Compound & Space group & Functional & Result \\
\hline
Hf$_{12}$Sc$_{16}$CsB$_{6}$S$_{24}$ & P$\bar{6}$m2 & r²SCAN+rVV10 & density 6.37 g/cm³; energy above competing phases 48 meV/atom; cohesive energy 6.20 eV/atom; states at Fermi level 0.28 per eV per atom \\
Nd$_{3}$Cu$_{2}$GeTaTe$_{4}$S$_{3}$O$_{28}$ & P1 & r²SCAN+U & density 5.39 g/cm³ \\